Computed values

- slab model of the orthorhombic Pca21 ZrO2 (010) surface (free-standing, 5 cation layers), c as the polar axis, unpassivated: HSE06 on r²SCAN+rVV10 geometries (remark: not checked against measurements; it may have no barrier to the lower form; only metastable) surface energy (mean of both faces) 1.82 J/m², energy relative to the bulk monoclinic (P21/c) phase 671.1 meV per cation, magnitude of the difference between its faces' vacuum levels 0.06 eV
- gas-phase dissociative electron attachment e⁻ + benzotriazole → C6H4N3 (SMILES c1ccc2c(c1)[N]N=N2) + H⁻: PBE0-D3(BJ)//ωB97X-D3(BJ) (remark: not checked against measurements) thermochemical threshold energy at 0 K 3.83 eV
- non-crystalline In2O3, O atom (bonded to 3 In at 2.14 to 2.27 Å), non-defective cell, melt-quench realization 2: LAK on r²SCAN geometries (remark: such values missed their lab check; a learned potential made the glass; the sign means little, as η is near 1) quadrupole coupling C_Q of ¹⁷O -3.48 MHz
- gas-phase reaction CH3N(CH3)CHO → HN(CH3)2 + CO: optB88-vdW//PBE0-D3(BJ) (remark: not checked against measurements) reaction enthalpy at 298 K 99.7 kJ/mol
- SnO2 (P42/mnm) with Cl on 1.04% of the O sites (5.7×10²⁰ cm⁻³), periodic array of neutral dopants, at the undoped r2SCAN lattice, site symmetry mm2, no spin-orbit coupling: TASK on r²SCAN geometries (remark: not checked against measurements; another form is close in energy, and other methods may prefer it) Fermi level above the conduction band edge (undoped host with as many electrons in jellium) 0.829 eV
- the aqueous reaction HF + Ge(OH)(GeH3)2(SiH3) → GeF(OH)(GeH3)2 + SiH4, undissociated molecules at 1 mol/L in pure water, no explicit solvent: DLPNO-CCSD(T)/CBS//B3LYP-D4 plus ωB97M-V/SMD solvation (remark: checked against only a few measurements; the continuum hydrates HF too weakly) Gibbs energy of reaction at 25 °C -50.3 kJ/mol
- one Sb atom on a free-standing 1H-WS2 monolayer with a top-bottom S vacancy pair at the closest possible separation: rev-vdW-DF2 on r²SCAN+rVV10 geometries (remark: the same calculation in r2SCAN+rVV10 missed its lab check; a lower state that displaces an atom of the sheet isn't counted) binding energy (at its deepest site, against the free atom, positive if bound) 2.77 eV, energy relative to an adatom on the pristine sheet (at its deepest site) -2.48 eV
- (2×1)-reconstructed Si(100) surface with one NH2/H pair on every dimer and all NH2 on the same side of the row, etch step (*Si)2(*SiH)Si(NH2) + HF(g) → (*Si)2(*SiH)SiF + NH3(g) (HF replacing NH2), simulation cell of 1.18 nm²: r²SCAN+rVV10 (remark: not checked against measurements) adsorption energy before reaction (negative if bound) -0.80 eV, reaction energy (from the separated reactants to the separated products) -0.84 eV, reaction energy (from the separated reactants to the adsorbed products, before desorption) -1.19 eV, desorption energy of the gaseous product 0.35 eV
- Ni3Sn (Pmmn, orthorhombic), with b the longer of the a and b axes: LAK (remark: not checked against measurements) Fermi surface area summed over both spins 29.8 Å⁻², mean Fermi velocity 4.25 ×10⁵ m/s, density of states at the Fermi level 0.574 states/(eV atom)
- 0.25 ML O(hcp)/Ru(0001)-(2×2), surface Ru atom (bonded to H, O and 9 Ru; 1.1 Å below the adsorbate-free surface's top heavy atom) beside the adsorbed product of the step H2O → OH* + H* (H2O dissociates at a bond to H), adsorbate coverage of 0.99 per nm²: r²SCAN+rVV10 (remark: the product may have lower forms) bond length Ru-H 1.91 Å, bond length Ru-O 2.01 Å, shortest bond length Ru-Ru 2.55 Å, longest bond length Ru-Ru 2.84 Å
- a shorted capacitor of wurtzite AlN (0001) between N-ended HfN(111) electrodes, 8 cation planes thick, rock-salt HfN strained to fit the film, abrupt single-domain model: PBEsol in Quantum ESPRESSO on r²SCAN+rVV10 geometries (remark: not checked against measurements) out-of-plane electric field in the film (negative if it opposes the polarization) 9.0 MV/cm
- (-111)-oriented monoclinic HfO2 after surface hydroxylation (2.3 × 10¹⁴ terminal and 2.3 × 10¹⁴ bridging OH groups/cm²), C atom (in C8H11O2Si; bonded to 3 H and O; one of 2 alike) of the adsorbed product of the step O-H* + SiPh(OMe)3 → O-SiPh(OMe)2* + MeOH, adsorbate coverage of 0.76 per nm²: r²SCAN+rVV10 (remark: the product may have lower forms) bond length C-H 1.09 Å, bond length C-O 1.44 Å, height above the adsorbate-free surface's top heavy atom 1.3 Å
- gaseous CuBr⁻, doublet, anion of: copper monobromide: ωB97X-D3(BJ) Cu-Br distance 2.354 Å
- amorphous multicomponent oxide with In, Ga and Zn cations in a mole ratio of 3:1:1, nearest metal to an H on metal at an O vacancy holding one H (charge +1): HSE06 on r²SCAN geometries (remark: such values missed their lab check, which had only other elements; a learned potential made the glass; some sites include a lasting rearrangement of the glass) size of the quadrupole coupling C_Q of ¹¹⁵In (mean over 5 sites where that is In) 235 MHz, size of the quadrupole coupling C_Q of ¹¹⁵In (lowest of 5 sites where that is In) 124 MHz, size of the quadrupole coupling C_Q of ¹¹⁵In (highest of 5 sites where that is In) 377 MHz, scatter (1σ) of the size of the quadrupole coupling C_Q of ¹¹⁵In (over 5 sites where that is In) 120 MHz
- binding of HPO4²⁻ to [Mg(H2O)6]²⁺ yielding [Mg(HPO4)(H2O)5] + H2O in aqueous solution, ligand, in any protonation state: phosphate: ωB97M-V/SMD//B3LYP-D4 with no outer waters (remark: this method missed its lab check; the method's mean absolute error on like measurements is 8.1 log units) log10 of the binding constant at 25 °C 10.8, standard Gibbs energy of reaction at 25 °C -61.7 kJ/mol
- InGaZnO4 (amorphous, OH-terminated, rearranged) with Cl substituted for OH at an areal density of 5.2 nm⁻², removal of one surface atom as ZnCl2(g), surface area of 1.16 nm² per cell: HSE06//r²SCAN+rVV10 (remark: not checked against measurements; a rebuilt layer, which a real surface needn't reach; an upper bound; one patch of a glass that a learned potential made) removal energy (at the easiest site found, with any ligands taken from the surface) 2.76 eV